Simulation summary

## Cr$_3$Pd$_{12}$Cu (P4/mmm)
r2SCAN meta-GGA results
volume scaling exponent of the magnetic moment: 0.58
bulk modulus: 170 GPa